transition-state theory on PBE0-D3(BJ) gives the gas-phase reaction InCp + H2O → In(OH) + CpH (remark: not checked against measurements; the saddle lies below the separated products; the barrier from the reactants' complex may be much higher) a log10 of the effective first-order rate constant in s⁻¹ for 100 Pa of coreactant at 200 °C of -3.0, a log10 of the effective first-order rate constant in s⁻¹ for 100 Pa of coreactant at 300 °C of -1.9 and a log10 of the effective first-order rate constant in s⁻¹ for 100 Pa of coreactant at 400 °C of -1.1.

transition-state theory on r2SCAN-D4//ωB97M-V gives the gas-phase reaction TiCp2Me2 + H2 → TiCp2HMe + CH4 (remark: not checked against measurements) a log10 of the effective first-order rate constant in s⁻¹ for 100 Pa of coreactant at 200 °C of -6.2, a log10 of the effective first-order rate constant in s⁻¹ for 100 Pa of coreactant at 300 °C of -4.6 and a log10 of the effective first-order rate constant in s⁻¹ for 100 Pa of coreactant at 400 °C of -3.4.

transition-state theory on PBE0-D3(BJ) gives the gas-phase reaction Rh(allyl)(chd) + NH3 → Rh(NH2)(chd) + propene (chd: 1,3-cyclohexadiene) (remark: not checked against measurements; the saddle lies below the separated products; the barrier from the reactants' complex may be much higher) a log10 of the effective first-order rate constant in s⁻¹ for 100 Pa of coreactant at 200 °C of -5.2, a log10 of the effective first-order rate constant in s⁻¹ for 100 Pa of coreactant at 300 °C of -3.8 and a log10 of the effective first-order rate constant in s⁻¹ for 100 Pa of coreactant at 400 °C of -2.9.

transition-state theory on PBE0-D3(BJ) gives the gas-phase reaction Ga(acac)3 + H2O → Ga(OH)(acac)2 + Hacac (acac: acetylacetonato) (remark: not checked against measurements; a lower saddle may have been missed; the barrier from the reactants' complex may be much higher) a log10 of the effective first-order rate constant in s⁻¹ for 100 Pa of coreactant at 200 °C of -6.2, a log10 of the effective first-order rate constant in s⁻¹ for 100 Pa of coreactant at 300 °C of -4.7 and a log10 of the effective first-order rate constant in s⁻¹ for 100 Pa of coreactant at 400 °C of -3.6.

transition-state theory on ωB97M-V//PBE0-D3(BJ) gives the gas-phase reaction Pt(MeCp)Me3 + SiH4 → Pt(MeCp)HMe2 + SiH3Me (remark: not checked against measurements; oxidative addition wasn't searched) a log10 of the effective first-order rate constant in s⁻¹ for 100 Pa of coreactant at 200 °C of -17.4, a log10 of the effective first-order rate constant in s⁻¹ for 100 Pa of coreactant at 300 °C of -14.0 and a log10 of the effective first-order rate constant in s⁻¹ for 100 Pa of coreactant at 400 °C of -11.7.

transition-state theory on CCSD(T)//PBE0-D3(BJ) gives the gas-phase reaction BiPh3 + HF → BiPh2F + C6H6 (remark: not checked against measurements; the barrier from the reactants' complex may be much higher) a log10 of the effective first-order rate constant in s⁻¹ for 100 Pa of coreactant at 200 °C of -6.9, a log10 of the effective first-order rate constant in s⁻¹ for 100 Pa of coreactant at 300 °C of -5.2 and a log10 of the effective first-order rate constant in s⁻¹ for 100 Pa of coreactant at 400 °C of -4.1.

transition-state theory on r2SCAN-D4//PBE0-D3(BJ) predicts that the gas-phase reaction HfCp(NMe2)3 + NH3 → HfCp(NH2)(NMe2)2 + HNMe2 (remark: not checked against measurements; the barrier from the reactants' complex may be much higher) has a log10 of the effective first-order rate constant in s⁻¹ for 100 Pa of coreactant at 200 °C of -1.7, a log10 of the effective first-order rate constant in s⁻¹ for 100 Pa of coreactant at 300 °C of -1.1 and a log10 of the effective first-order rate constant in s⁻¹ for 100 Pa of coreactant at 400 °C of -0.6.

transition-state theory on r2SCAN-D4//PBE0-D3(BJ) gives the gas-phase reaction Ge(NEt2)4 + H2O → Ge(NEt2)3(OH) + HNEt2 (remark: not checked against measurements; the barrier from the reactants' complex may be much higher) a log10 of the effective first-order rate constant in s⁻¹ for 100 Pa of coreactant at 200 °C of -6.1, a log10 of the effective first-order rate constant in s⁻¹ for 100 Pa of coreactant at 300 °C of -4.8 and a log10 of the effective first-order rate constant in s⁻¹ for 100 Pa of coreactant at 400 °C of -3.8.